Relaxed structures from a DFT study of Ni substituting for Cu at the (211) twin boundary in θ-CuAl2

They can include metastable forms and reference structures, such as a clean host or a free molecule. Learned potentials proposed many of the starting structures, and made any amorphous part.

A periodic cell (Al96Cu47Ni), relaxed in r2SCAN with the first 24 atoms held:
144
Lattice="6.8402 -4.8015 0 1.689 9.603 0 0 0 28.1067" pbc="T T T"
Cu 1.464 2.077 0.713
Cu 2.308 6.878 0.713
Al 4.456 -0.753 1.02
Al 5.3 4.048 1.02
Al 5.98 -3.622 1.318
Al 6.825 1.18 1.318
Al 1.536 -0.371 1.495
Al 2.381 4.43 1.495
Al 3.8 1.877 1.702
Al 4.644 6.678 1.702
Cu 6.787 -1.255 1.821
Cu 7.631 3.546 1.821
Cu 1.587 2.341 26.371
Cu 2.431 7.142 26.371
Al 5.429 0.671 26.752
Al 6.273 5.473 26.752
Al 0.71 0.084 27.033
Al 1.554 4.885 27.033
Al 2.979 -1.721 27.088
Al 3.823 3.08 27.088
Al 6.177 -1.979 27.387
Al 7.022 2.823 27.387
Cu 3.087 0.707 27.653
Cu 3.932 5.509 27.653
Cu 5.324 0.291 3.06
Cu 6.168 5.092 3.06
Al 1.454 2.05 3.267
Al 2.299 6.852 3.268
Al 5.312 -2.194 3.713
Al 3.001 -0.578 3.68
Al 6.157 2.608 3.714
Al 3.845 4.224 3.68
Al 7.634 -0.094 4.013
Al 8.478 4.707 4.013
Cu 3.804 1.752 4.245
Cu 4.649 6.554 4.245
Cu 2.292 3.207 5.411
Cu 3.137 8.009 5.412
Al 5.298 0.217 5.619
Al 6.142 5.018 5.619
Al 6.794 -2.44 5.939
Al 7.64 2.361 5.939
Al 2.311 0.741 6.068
Al 3.155 5.542 6.067
Al 3.804 -1.902 6.36
Al 4.649 2.899 6.36
Cu 7.643 -0.115 6.572
Cu 8.487 4.688 6.572
Cu 5.298 -3.446 7.742
Cu 6.142 1.354 7.741
Al 2.293 3.138 7.971
Al 3.136 7.94 7.972
Al 3.794 0.498 8.306
Al 4.639 5.299 8.304
Al 6.129 -1.121 8.364
Al 6.973 3.681 8.362
Al 0.807 1.007 8.708
Al 1.653 5.806 8.706
Cu 3.789 -1.972 8.912
Cu 4.635 2.828 8.911
Cu 2.302 -0.529 10.122
Cu 3.148 4.269 10.12
Al 5.29 -3.491 10.28
Al 6.135 1.305 10.277
Al 0.809 3.401 10.565
Al 1.655 8.202 10.557
Al 3.185 1.796 10.778
Al 4.025 6.598 10.77
Al 4.634 -0.8 11.041
Al 5.483 4.001 11.036
Cu 0.798 0.923 11.267
Cu 1.643 5.717 11.263
Cu 6.114 -2.331 12.333
Cu 6.967 2.47 12.32
Al 2.277 -0.651 12.704
Al 3.129 4.141 12.701
Al 7.017 -0.071 13.017
Al 7.845 4.727 12.992
Al 4.735 1.733 13.062
Al 5.557 6.532 13.063
Al 1.532 1.997 13.342
Al 2.387 6.792 13.331
Cu 4.621 -0.701 13.608
Cu 5.465 4.105 13.604
Cu 6.252 -2.066 14.78
Cu 7.053 2.711 14.77
Al 3.238 0.746 15.083
Al 4.08 5.547 15.117
Al 1.751 3.621 15.404
Al 2.546 8.42 15.379
Al 6.144 0.374 15.563
Al 7.003 5.175 15.553
Al 3.903 -1.876 15.761
Al 4.707 2.95 15.782
Cu 0.904 1.245 15.884
Cu 1.744 6.054 15.853
Cu 2.362 -0.302 17.12
Ni 3.221 4.496 17.096
Al 6.237 -2.047 17.33
Al 7.082 2.739 17.314
Al 4.686 0.561 17.747
Al 5.495 5.349 17.719
Al 3.225 6.93 17.743
Al 2.4 2.231 17.753
Al 0.96 4.88 18.04
Al 0.056 0.083 18.065
Cu 3.883 -1.764 18.298
Cu 4.747 3.027 18.305
Cu 5.39 -3.223 19.452
Cu 6.263 1.575 19.451
Al 3.241 4.575 19.612
Al 2.394 -0.219 19.664
Al 0.9 2.433 19.981
Al 1.757 7.237 19.983
Al 5.391 -0.755 20.115
Al 6.24 4.045 20.112
Al 3.902 1.892 20.412
Al 4.726 6.691 20.408
Cu 0.055 0.112 20.614
Cu 0.903 4.908 20.615
Cu 2.409 3.447 21.774
Cu 3.243 8.246 21.789
Al 5.405 -3.137 22.009
Al 6.258 1.661 22.013
Al 4.75 4.303 22.348
Al 3.902 -0.497 22.352
Al 1.568 1.122 22.402
Al 2.414 5.916 22.402
Al 6.899 -1.005 22.751
Al 7.739 3.799 22.753
Cu 3.911 1.973 22.955
Cu 4.753 6.773 22.956
Cu 5.4 0.535 24.165
Cu 6.244 5.337 24.165
Al 2.412 3.501 24.315
Al 3.257 8.304 24.322
Al 6.898 -3.394 24.602
Al 7.741 1.408 24.604
Al 4.523 -1.794 24.812
Al 5.367 3.009 24.813
Al 3.07 0.803 25.086
Al 3.914 5.603 25.087
Cu 6.906 -0.911 25.307
Cu 7.75 3.892 25.309

A periodic cell (Al96Cu47Ni), relaxed in r2SCAN with the first 24 atoms held:
144
Lattice="6.8402 -4.8015 0 1.689 9.603 0 0 0 28.1067" pbc="T T T"
Cu 1.464 2.077 0.713
Cu 2.308 6.878 0.713
Al 4.456 -0.753 1.02
Al 5.3 4.048 1.02
Al 5.98 -3.622 1.318
Al 6.825 1.18 1.318
Al 1.536 -0.371 1.495
Al 2.381 4.43 1.495
Al 3.8 1.877 1.702
Al 4.644 6.678 1.702
Cu 6.787 -1.255 1.821
Cu 7.631 3.546 1.821
Cu 1.587 2.341 26.371
Cu 2.431 7.142 26.371
Al 5.429 0.671 26.752
Al 6.273 5.473 26.752
Al 0.71 0.084 27.033
Al 1.554 4.885 27.033
Al 2.979 -1.721 27.088
Al 3.823 3.08 27.088
Al 6.177 -1.979 27.387
Al 7.022 2.823 27.387
Cu 3.087 0.707 27.653
Cu 3.932 5.509 27.653
Cu 5.323 0.29 3.06
Cu 6.168 5.09 3.062
Al 1.453 2.047 3.266
Al 2.298 6.85 3.267
Al 5.309 -2.195 3.71
Al 2.999 -0.581 3.679
Al 6.156 2.606 3.714
Al 3.843 4.219 3.68
Al 7.633 -0.096 4.011
Al 8.477 4.704 4.017
Cu 3.802 1.749 4.244
Cu 4.646 6.549 4.244
Cu 2.288 3.201 5.41
Cu 3.136 8.004 5.411
Al 5.292 0.21 5.617
Al 6.142 5.008 5.62
Al 6.792 -2.451 5.937
Al 7.635 2.357 5.94
Al 2.306 0.736 6.069
Al 3.148 5.538 6.066
Al 3.806 -1.916 6.357
Al 4.643 2.891 6.361
Cu 7.634 -0.122 6.565
Cu 8.49 4.682 6.58
Cu 5.297 -3.461 7.74
Cu 6.136 1.344 7.741
Al 2.276 3.123 7.962
Al 3.139 7.922 7.961
Al 3.797 0.474 8.297
Al 4.637 5.278 8.295
Al 6.133 -1.134 8.361
Al 6.963 3.664 8.362
Al 1.643 5.799 8.701
Al 0.807 0.988 8.754
Cu 3.797 -2 8.909
Cu 4.613 2.807 8.91
Cu 2.304 -0.559 10.097
Cu 3.132 4.257 10.107
Al 5.335 -3.522 10.288
Al 6.12 1.294 10.27
Al 0.802 3.333 10.566
Al 1.66 8.24 10.562
Al 4.014 6.575 10.744
Al 3.114 1.762 10.766
Al 4.622 -0.821 11.025
Al 5.465 3.989 11.018
Cu 1.627 5.707 11.244
Ni 0.792 0.902 11.27
Cu 6.09 -2.332 12.327
Cu 6.955 2.459 12.306
Al 2.236 -0.635 12.655
Al 3.12 4.14 12.689
Al 7.854 4.738 12.942
Al 6.975 -0.07 12.973
Al 4.715 1.731 13.02
Al 5.538 6.541 13.032
Al 1.509 1.98 13.28
Al 2.373 6.781 13.317
Cu 4.59 -0.701 13.585
Cu 5.472 4.104 13.583
Cu 6.232 -2.049 14.766
Cu 7.083 2.726 14.752
Al 3.232 0.765 15.058
Al 4.088 5.553 15.064
Al 1.733 3.618 15.336
Al 2.565 8.427 15.357
Al 6.159 0.381 15.543
Al 7.008 5.184 15.517
Al 4.747 2.926 15.745
Al 3.895 -1.87 15.752
Cu 0.905 1.261 15.853
Cu 1.756 6.055 15.864
Cu 2.371 -0.282 17.101
Cu 3.218 4.513 17.1
Al 6.243 -2.038 17.31
Al 7.089 2.76 17.306
Al 4.694 0.586 17.727
Al 2.382 2.2 17.745
Al 5.549 5.386 17.715
Al 3.23 7.001 17.75
Al 0.061 0.1 18.052
Al 0.908 4.901 18.058
Cu 3.892 -1.746 18.29
Cu 4.739 3.057 18.287
Cu 5.408 -3.198 19.454
Cu 6.252 1.605 19.456
Al 2.398 -0.207 19.659
Al 3.244 4.593 19.659
Al 0.908 2.45 19.98
Al 1.751 7.251 19.982
Al 5.391 -0.733 20.108
Al 6.234 4.07 20.107
Al 3.896 1.909 20.404
Al 4.739 6.71 20.403
Cu 0.058 0.123 20.613
Cu 0.903 4.925 20.614
Cu 2.404 3.453 21.784
Cu 3.249 8.255 21.784
Al 5.411 -3.128 22.013
Al 6.255 1.674 22.014
Al 3.908 -0.491 22.351
Al 1.571 1.126 22.401
Al 4.752 4.31 22.351
Al 2.416 5.928 22.402
Al 6.899 -0.995 22.753
Al 7.744 3.807 22.753
Cu 3.911 1.978 22.956
Cu 4.755 6.78 22.955
Cu 5.401 0.539 24.166
Cu 6.246 5.341 24.166
Al 2.413 3.504 24.32
Al 3.258 8.306 24.32
Al 6.898 -3.391 24.602
Al 7.742 1.41 24.603
Al 4.524 -1.789 24.811
Al 5.368 3.013 24.812
Al 3.071 0.806 25.086
Al 3.916 5.607 25.086
Cu 6.906 -0.91 25.309
Cu 7.751 3.892 25.309

A periodic cell (Al96Cu47Ni), relaxed in r2SCAN with the first 24 atoms held:
144
Lattice="6.8402 -4.8015 0 1.689 9.603 0 0 0 28.1067" pbc="T T T"
Cu 1.464 2.077 0.713
Cu 2.308 6.878 0.713
Al 4.456 -0.753 1.02
Al 5.3 4.048 1.02
Al 5.98 -3.622 1.318
Al 6.825 1.18 1.318
Al 1.536 -0.371 1.495
Al 2.381 4.43 1.495
Al 3.8 1.877 1.702
Al 4.644 6.678 1.702
Cu 6.787 -1.255 1.821
Cu 7.631 3.546 1.821
Cu 1.587 2.341 26.371
Cu 2.431 7.142 26.371
Al 5.429 0.671 26.752
Al 6.273 5.473 26.752
Al 0.71 0.084 27.033
Al 1.554 4.885 27.033
Al 2.979 -1.721 27.088
Al 3.823 3.08 27.088
Al 6.177 -1.979 27.387
Al 7.022 2.823 27.387
Cu 3.087 0.707 27.653
Cu 3.932 5.509 27.653
Cu 5.325 0.291 3.06
Cu 6.169 5.092 3.059
Al 1.456 2.051 3.267
Al 2.299 6.851 3.267
Al 5.312 -2.194 3.712
Al 3.002 -0.577 3.679
Al 6.157 2.608 3.713
Al 3.846 4.223 3.68
Al 7.635 -0.094 4.014
Al 8.479 4.707 4.011
Cu 3.805 1.753 4.244
Cu 4.649 6.554 4.243
Cu 2.294 3.208 5.413
Cu 3.138 8.009 5.409
Al 5.299 0.219 5.619
Al 6.142 5.015 5.616
Al 6.796 -2.441 5.936
Al 7.64 2.361 5.937
Al 2.314 0.742 6.067
Al 3.156 5.543 6.067
Al 3.808 -1.902 6.353
Al 4.65 2.898 6.364
Cu 7.643 -0.116 6.571
Cu 8.488 4.686 6.568
Cu 5.298 -3.449 7.737
Cu 6.146 1.357 7.742
Al 2.299 3.137 7.973
Al 3.137 7.937 7.966
Al 3.798 0.503 8.305
Al 4.641 5.293 8.303
Al 6.127 -1.121 8.36
Al 6.974 3.681 8.365
Al 0.808 1.005 8.702
Al 1.657 5.799 8.706
Cu 3.789 -1.972 8.897
Cu 4.645 2.831 8.925
Cu 2.304 -0.526 10.11
Cu 3.152 4.262 10.123
Al 5.284 -3.5 10.266
Al 6.139 1.299 10.273
Al 1.662 8.189 10.55
Al 0.812 3.393 10.552
Al 4.016 6.602 10.742
Al 3.188 1.792 10.788
Al 4.629 -0.808 11.027
Al 5.473 4.008 11.099
Cu 0.791 0.909 11.26
Cu 1.652 5.702 11.266
Cu 6.113 -2.331 12.312
Cu 6.974 2.444 12.313
Al 2.269 -0.679 12.693
Al 3.179 4.14 12.732
Al 7.01 -0.087 12.996
Al 7.791 4.712 12.953
Al 5.566 6.473 13.011
Al 4.751 1.777 13.09
Al 1.526 1.988 13.322
Al 2.385 6.779 13.333
Cu 4.606 -0.706 13.584
Ni 5.481 4.108 13.613
Cu 6.222 -2.079 14.76
Cu 7.076 2.683 14.752
Al 3.226 0.744 15.066
Al 4.113 5.525 15.056
Al 1.703 3.603 15.382
Al 2.544 8.413 15.379
Al 6.949 5.149 15.492
Al 6.151 0.358 15.551
Al 3.883 -1.878 15.749
Al 4.745 2.938 15.714
Cu 0.878 1.235 15.862
Cu 1.765 6.04 15.862
Cu 2.36 -0.293 17.109
Cu 3.211 4.502 17.108
Al 6.228 -2.057 17.308
Al 7.081 2.733 17.306
Al 4.683 0.575 17.727
Al 5.541 5.377 17.72
Al 2.374 2.184 17.753
Al 3.225 6.986 17.756
Al 0.043 0.081 18.054
Al 0.903 4.881 18.063
Cu 3.883 -1.755 18.294
Cu 4.735 3.043 18.279
Cu 5.401 -3.209 19.455
Cu 6.246 1.591 19.454
Al 2.391 -0.213 19.663
Al 3.24 4.582 19.659
Al 0.9 2.44 19.984
Al 1.745 7.243 19.984
Al 5.382 -0.743 20.11
Al 6.228 4.058 20.104
Al 3.892 1.902 20.404
Al 4.732 6.702 20.405
Cu 0.05 0.115 20.617
Cu 0.896 4.917 20.618
Cu 2.4 3.446 21.783
Cu 3.243 8.249 21.786
Al 5.405 -3.134 22.013
Al 6.25 1.668 22.013
Al 3.902 -0.496 22.352
Al 1.568 1.12 22.403
Al 4.749 4.305 22.35
Al 2.412 5.921 22.404
Al 6.894 -1.001 22.754
Al 7.738 3.8 22.755
Cu 3.908 1.974 22.957
Cu 4.751 6.774 22.956
Cu 5.399 0.536 24.166
Cu 6.243 5.337 24.166
Al 2.411 3.502 24.319
Al 3.256 8.303 24.32
Al 6.895 -3.393 24.604
Al 7.74 1.408 24.604
Al 4.522 -1.792 24.811
Al 5.367 3.009 24.812
Al 3.069 0.803 25.087
Al 3.913 5.604 25.087
Cu 6.904 -0.911 25.309
Cu 7.749 3.891 25.31

A periodic cell (Al96Cu47Ni), relaxed in r2SCAN with the first 24 atoms held:
144
Lattice="6.8402 -4.8015 0 1.689 9.603 0 0 0 28.1067" pbc="T T T"
Cu 1.464 2.077 0.713
Cu 2.308 6.878 0.713
Al 4.456 -0.753 1.02
Al 5.3 4.048 1.02
Al 5.98 -3.622 1.318
Al 6.825 1.18 1.318
Al 1.536 -0.371 1.495
Al 2.381 4.43 1.495
Al 3.8 1.877 1.702
Al 4.644 6.678 1.702
Cu 6.787 -1.255 1.821
Cu 7.631 3.546 1.821
Cu 1.587 2.341 26.371
Cu 2.431 7.142 26.371
Al 5.429 0.671 26.752
Al 6.273 5.473 26.752
Al 0.71 0.084 27.033
Al 1.554 4.885 27.033
Al 2.979 -1.721 27.088
Al 3.823 3.08 27.088
Al 6.177 -1.979 27.387
Al 7.022 2.823 27.387
Cu 3.087 0.707 27.653
Cu 3.932 5.509 27.653
Cu 5.323 0.288 3.059
Cu 6.168 5.089 3.06
Al 1.453 2.046 3.265
Al 2.297 6.847 3.266
Al 5.309 -2.197 3.709
Al 3 -0.584 3.679
Al 6.155 2.604 3.712
Al 3.844 4.218 3.679
Al 7.632 -0.099 4.013
Al 8.477 4.703 4.012
Cu 3.803 1.746 4.244
Cu 4.646 6.548 4.244
Cu 2.291 3.198 5.407
Cu 3.133 8.001 5.409
Al 5.295 0.208 5.619
Al 6.139 5.009 5.617
Al 6.791 -2.451 5.933
Al 7.635 2.349 5.937
Al 2.308 0.732 6.066
Al 3.151 5.534 6.067
Al 3.801 -1.91 6.358
Al 4.65 2.885 6.358
Cu 7.639 -0.131 6.568
Cu 8.484 4.677 6.568
Cu 5.294 -3.456 7.735
Cu 6.143 1.338 7.747
Al 2.295 3.116 7.963
Al 3.126 7.923 7.969
Al 3.792 0.479 8.305
Al 6.97 3.668 8.348
Al 4.642 5.279 8.299
Al 6.125 -1.133 8.363
Al 0.801 0.989 8.706
Al 1.657 5.775 8.693
Cu 3.782 -1.988 8.906
Cu 4.633 2.807 8.903
Cu 2.279 -0.558 10.114
Cu 3.167 4.244 10.117
Al 5.281 -3.509 10.271
Al 6.151 1.305 10.3
Al 0.82 3.372 10.548
Al 1.617 8.156 10.569
Al 3.172 1.77 10.766
Al 4.033 6.571 10.764
Al 4.621 -0.816 11.025
Al 5.514 3.943 11.05
Cu 1.662 5.684 11.238
Cu 0.788 0.898 11.259
Cu 6.118 -2.341 12.317
Ni 6.97 2.439 12.292
Al 2.263 -0.685 12.7
Al 3.117 4.121 12.7
Al 6.971 -0.033 12.944
Al 7.817 4.644 12.945
Al 4.787 1.738 13.011
Al 5.58 6.528 13.044
Al 1.513 1.971 13.33
Al 2.307 6.787 13.316
Cu 4.608 -0.702 13.588
Cu 5.457 4.103 13.601
Cu 6.245 -2.045 14.761
Cu 7.066 2.718 14.754
Al 3.25 0.766 15.051
Al 4.073 5.568 15.054
Al 1.731 3.638 15.352
Al 2.563 8.434 15.358
Al 6.163 0.381 15.545
Al 7.013 5.189 15.517
Al 3.897 -1.872 15.748
Al 4.737 2.935 15.756
Cu 0.915 1.27 15.866
Cu 1.755 6.071 15.88
Cu 2.377 -0.277 17.099
Cu 3.221 4.528 17.109
Al 6.245 -2.034 17.311
Al 7.085 2.77 17.307
Al 4.697 0.593 17.729
Al 5.552 5.393 17.714
Al 2.387 2.209 17.751
Al 3.233 7.011 17.758
Al 0.064 0.107 18.053
Al 0.909 4.907 18.063
Cu 3.895 -1.739 18.289
Cu 4.739 3.066 18.293
Cu 5.41 -3.191 19.455
Cu 6.254 1.611 19.458
Al 2.4 -0.202 19.659
Al 3.246 4.602 19.665
Al 0.909 2.457 19.983
Al 1.752 7.257 19.987
Al 5.391 -0.726 20.109
Al 6.236 4.078 20.108
Al 3.896 1.915 20.405
Al 4.742 6.719 20.405
Cu 0.06 0.129 20.613
Cu 0.903 4.931 20.617
Cu 2.405 3.459 21.786
Cu 3.25 8.261 21.787
Al 5.411 -3.123 22.014
Al 6.256 1.679 22.016
Al 3.908 -0.487 22.352
Al 1.572 1.132 22.404
Al 4.753 4.315 22.351
Al 2.418 5.934 22.404
Al 6.899 -0.991 22.754
Al 7.745 3.812 22.753
Cu 3.911 1.982 22.957
Cu 4.756 6.784 22.957
Cu 5.402 0.542 24.166
Cu 6.247 5.344 24.166
Al 2.413 3.506 24.322
Al 3.257 8.308 24.322
Al 6.898 -3.39 24.604
Al 7.742 1.412 24.603
Al 4.525 -1.787 24.813
Al 5.369 3.015 24.813
Al 3.071 0.808 25.086
Al 3.916 5.609 25.086
Cu 6.906 -0.908 25.31
Cu 7.75 3.894 25.31

A periodic cell (Al96Cu47Ni), relaxed in r2SCAN with the first 24 atoms held:
144
Lattice="6.8402 -4.8015 0 1.689 9.603 0 0 0 28.1067" pbc="T T T"
Cu 1.464 2.077 0.713
Cu 2.308 6.878 0.713
Al 4.456 -0.753 1.02
Al 5.3 4.048 1.02
Al 5.98 -3.622 1.318
Al 6.825 1.18 1.318
Al 1.536 -0.371 1.495
Al 2.381 4.43 1.495
Al 3.8 1.877 1.702
Al 4.644 6.678 1.702
Cu 6.787 -1.255 1.821
Cu 7.631 3.546 1.821
Cu 1.587 2.341 26.371
Cu 2.431 7.142 26.371
Al 5.429 0.671 26.752
Al 6.273 5.473 26.752
Al 0.71 0.084 27.033
Al 1.554 4.885 27.033
Al 2.979 -1.721 27.088
Al 3.823 3.08 27.088
Al 6.177 -1.979 27.387
Al 7.022 2.823 27.387
Cu 3.087 0.707 27.653
Cu 3.932 5.509 27.653
Cu 5.323 0.29 3.059
Cu 6.167 5.091 3.059
Al 1.452 2.048 3.267
Al 2.297 6.85 3.267
Al 5.309 -2.195 3.712
Al 2.999 -0.58 3.68
Al 6.153 2.607 3.712
Al 3.843 4.221 3.68
Al 7.631 -0.096 4.013
Al 8.476 4.705 4.013
Cu 3.801 1.751 4.244
Cu 4.646 6.551 4.244
Cu 2.288 3.204 5.41
Cu 3.132 8.005 5.41
Al 5.293 0.213 5.618
Al 6.137 5.014 5.617
Al 6.79 -2.445 5.938
Al 7.634 2.356 5.939
Al 2.305 0.738 6.065
Al 3.15 5.539 6.067
Al 3.799 -1.907 6.358
Al 4.643 2.895 6.36
Cu 7.637 -0.119 6.571
Cu 8.48 4.682 6.571
Cu 5.29 -3.453 7.74
Cu 6.135 1.35 7.739
Al 2.285 3.132 7.97
Al 3.127 7.931 7.967
Al 3.786 0.493 8.301
Al 4.63 5.291 8.305
Al 6.12 -1.126 8.358
Al 6.965 3.674 8.362
Al 0.799 1 8.706
Al 1.643 5.798 8.71
Cu 3.78 -1.98 8.906
Cu 4.626 2.823 8.911
Cu 2.29 -0.538 10.111
Cu 3.135 4.26 10.126
Al 5.276 -3.505 10.273
Al 6.125 1.302 10.276
Al 0.797 3.391 10.556
Al 1.642 8.19 10.557
Al 3.168 1.786 10.772
Al 4.01 6.592 10.765
Al 4.621 -0.805 11.031
Al 5.463 3.989 11.044
Cu 0.791 0.912 11.265
Cu 1.633 5.709 11.271
Cu 6.098 -2.337 12.312
Cu 6.949 2.453 12.331
Al 2.268 -0.676 12.687
Al 3.089 4.102 12.717
Al 6.993 -0.092 12.995
Al 7.818 4.722 12.972
Al 5.558 6.526 13.038
Al 4.71 1.722 13.057
Al 2.371 6.786 13.346
Al 1.466 1.939 13.389
Cu 4.599 -0.699 13.607
Cu 5.454 4.095 13.606
Cu 6.224 -2.066 14.762
Cu 7.09 2.748 14.777
Al 3.211 0.766 15.099
Al 4.092 5.549 15.076
Al 1.691 3.598 15.406
Al 2.579 8.48 15.361
Al 6.154 0.392 15.543
Al 7.075 5.207 15.57
Al 3.901 -1.878 15.759
Al 4.753 2.928 15.764
Ni 0.932 1.263 15.879
Cu 1.764 6.064 15.867
Cu 2.394 -0.309 17.127
Cu 3.222 4.519 17.113
Al 6.286 -2.069 17.291
Al 7.094 2.768 17.325
Al 4.708 0.578 17.739
Al 2.365 2.174 17.716
Al 5.551 5.375 17.726
Al 3.244 6.991 17.757
Al 0.095 0.12 18.024
Al 0.908 4.906 18.062
Cu 3.919 -1.756 18.294
Cu 4.727 3.049 18.297
Cu 5.42 -3.207 19.457
Cu 6.255 1.603 19.46
Al 2.414 -0.22 19.671
Al 3.245 4.593 19.664
Al 0.92 2.447 19.978
Al 1.755 7.247 19.984
Al 5.401 -0.741 20.116
Al 6.241 4.065 20.111
Al 3.896 1.907 20.407
Al 4.751 6.703 20.408
Cu 0.068 0.118 20.605
Cu 0.904 4.923 20.62
Cu 2.405 3.451 21.786
Cu 3.252 8.25 21.784
Al 5.416 -3.133 22.012
Al 6.258 1.675 22.017
Al 3.908 -0.492 22.353
Al 1.574 1.124 22.4
Al 4.753 4.309 22.353
Al 2.417 5.926 22.407
Al 6.899 -0.996 22.755
Al 7.747 3.806 22.752
Cu 3.912 1.978 22.959
Cu 4.759 6.779 22.957
Cu 5.402 0.54 24.167
Cu 6.248 5.34 24.165
Al 2.414 3.505 24.321
Al 3.258 8.305 24.32
Al 6.899 -3.392 24.601
Al 7.742 1.411 24.604
Al 4.525 -1.79 24.814
Al 5.369 3.013 24.815
Al 3.071 0.805 25.087
Al 3.916 5.607 25.087
Cu 6.906 -0.91 25.309
Cu 7.751 3.893 25.31

A periodic cell (Al96Cu47Ni), relaxed in r2SCAN with the first 24 atoms held:
144
Lattice="6.8402 -4.8015 0 1.689 9.603 0 0 0 28.1067" pbc="T T T"
Cu 1.464 2.077 0.713
Cu 2.308 6.878 0.713
Al 4.456 -0.753 1.02
Al 5.3 4.048 1.02
Al 5.98 -3.622 1.318
Al 6.825 1.18 1.318
Al 1.536 -0.371 1.495
Al 2.381 4.43 1.495
Al 3.8 1.877 1.702
Al 4.644 6.678 1.702
Cu 6.787 -1.255 1.821
Cu 7.631 3.546 1.821
Cu 1.587 2.341 26.371
Cu 2.431 7.142 26.371
Al 5.429 0.671 26.752
Al 6.273 5.473 26.752
Al 0.71 0.084 27.033
Al 1.554 4.885 27.033
Al 2.979 -1.721 27.088
Al 3.823 3.08 27.088
Al 6.177 -1.979 27.387
Al 7.022 2.823 27.387
Cu 3.087 0.707 27.653
Cu 3.932 5.509 27.653
Cu 5.322 0.287 3.059
Cu 6.166 5.088 3.059
Al 1.45 2.043 3.266
Al 2.295 6.844 3.265
Al 5.307 -2.199 3.711
Al 2.997 -0.588 3.679
Al 6.152 2.603 3.712
Al 3.841 4.214 3.681
Al 7.63 -0.102 4.014
Al 8.475 4.7 4.013
Cu 3.799 1.743 4.243
Cu 4.643 6.544 4.243
Cu 2.284 3.194 5.409
Cu 3.128 7.995 5.408
Al 5.288 0.201 5.615
Al 6.133 5.001 5.614
Al 6.786 -2.459 5.937
Al 7.629 2.342 5.939
Al 2.3 0.726 6.062
Al 3.143 5.529 6.064
Al 3.796 -1.919 6.356
Al 4.639 2.883 6.36
Cu 7.63 -0.134 6.571
Cu 8.476 4.667 6.569
Cu 5.285 -3.469 7.736
Cu 6.128 1.331 7.741
Al 2.276 3.111 7.965
Al 3.123 7.913 7.964
Al 3.778 0.472 8.297
Al 4.624 5.273 8.3
Al 6.114 -1.145 8.362
Al 6.958 3.658 8.36
Al 0.792 0.976 8.708
Al 1.636 5.783 8.706
Cu 3.777 -1.998 8.903
Cu 4.617 2.803 8.907
Cu 2.286 -0.56 10.108
Cu 3.122 4.242 10.111
Al 5.273 -3.527 10.273
Al 6.111 1.276 10.277
Al 0.791 3.357 10.555
Al 1.631 8.168 10.559
Al 3.154 1.767 10.762
Al 3.994 6.573 10.753
Al 4.616 -0.842 11.037
Al 5.454 3.972 11.027
Cu 0.779 0.872 11.27
Cu 1.623 5.695 11.262
Cu 6.102 -2.389 12.336
Cu 6.924 2.431 12.332
Al 2.256 -0.717 12.696
Al 3.098 4.131 12.694
Al 6.963 -0.119 12.946
Al 4.698 1.714 13.038
Al 7.839 4.655 13.009
Al 5.549 6.506 13.007
Al 1.519 1.961 13.339
Al 2.285 6.768 13.379
Cu 4.595 -0.722 13.596
Cu 5.437 4.086 13.58
Cu 6.248 -2.03 14.78
Ni 7.14 2.836 14.791
Al 3.253 0.758 15.08
Al 4.085 5.56 15.056
Al 1.735 3.649 15.358
Al 2.54 8.448 15.389
Al 6.21 0.493 15.482
Al 7.009 5.17 15.55
Al 4.809 2.944 15.737
Al 3.902 -1.88 15.756
Cu 0.928 1.291 15.88
Cu 1.78 6.076 15.886
Cu 2.384 -0.269 17.112
Cu 3.24 4.526 17.104
Al 6.255 -2.012 17.317
Al 7.113 2.793 17.278
Al 4.732 0.598 17.696
Al 5.555 5.408 17.74
Al 2.407 2.217 17.757
Al 3.256 7.013 17.764
Al 0.076 0.128 18.072
Al 0.927 4.919 18.059
Cu 3.911 -1.722 18.293
Cu 4.754 3.069 18.289
Cu 6.273 1.625 19.444
Cu 5.419 -3.177 19.469
Al 2.412 -0.192 19.666
Al 3.259 4.604 19.663
Al 0.917 2.466 19.985
Al 1.764 7.268 19.983
Al 5.405 -0.708 20.106
Al 6.248 4.084 20.111
Al 3.91 1.925 20.4
Al 4.75 6.727 20.405
Cu 0.068 0.137 20.621
Cu 0.916 4.941 20.614
Cu 2.414 3.467 21.787
Cu 3.258 8.268 21.789
Al 5.42 -3.114 22.022
Al 6.262 1.685 22.011
Al 3.918 -0.481 22.35
Al 1.58 1.14 22.405
Al 4.76 4.32 22.353
Al 2.424 5.941 22.406
Al 6.907 -0.981 22.752
Al 7.75 3.816 22.756
Cu 3.919 1.987 22.954
Cu 4.762 6.79 22.957
Cu 5.406 0.547 24.166
Cu 6.25 5.348 24.167
Al 2.417 3.509 24.323
Al 3.261 8.311 24.325
Al 6.9 -3.387 24.603
Al 7.745 1.415 24.602
Al 4.528 -1.782 24.814
Al 5.372 3.019 24.814
Al 3.076 0.811 25.086
Al 3.919 5.612 25.086
Cu 6.908 -0.906 25.309
Cu 7.753 3.896 25.31
